DFT results

ZnHgS2 [R3m]
functional: DFT-PBE
volume: 23.4 Å^3/atom

RbKCu2 [Fm-3m], at 2 GPa
functional: PET-OMAD-S (machine-learned potential)
volume: 27.6 Å^3/atom

NbVO4 [P-4m2], at 4 GPa
functional: DFT-r2SCAN
D(E) averaged from about 0.2 eV below to about 0.2 eV above E_F: 0.081 states/eV per atom
spin polarisation in the vicinity of the Fermi level: 72.21 %
maximum local spin moment: 1.825 Bohr magnetons

WNb3O8 [C2/m], +1.5% uniaxial strain along [010], other dimensions held
functional: SevenNet-0 (machine-learned potential)
remark: doubtful: it relaxed to a cell whose proportions differ from the given one's by over 8%
strain energy: 1.835 meV atom⁻¹
axial stress under uniaxial loading (tensile positive): 3.163 GPa

Sr2CoSe3O9 [P-1]
functional: PBE+U
maximum local spin moment: 2.730 Bohr magnetons

SiGe [Pmm2], -1.5% biaxial strain in the (001) plane
functional: B3LYP
theoretical minimum direct band gap: 1.921 eV

Cd2SSe [P3m1], at 0.5 GPa
functional: GW (G₀W₀@PBEsol)
theoretical bandgap: 1.41 eV

BiLiCs2Cl6 [P4/mmm]
functional: revPBE
theoretical minimum direct band gap: 1.413 eV